Calculated properties

Crystal & Space group & System & Functional & Result \\
\hline
Ca2AlNbO6 & No. 87 & in the unit cell of Sr2AlNbO6 & DFT-HSE06 & lowest optical phonon frequency at Γ (imaginary shown as negative) -106.0 cm⁻¹ \\
K2TeBr4I2 & I4/m & - & DFT (LDA) & volume per atom 33 A^3/atom \\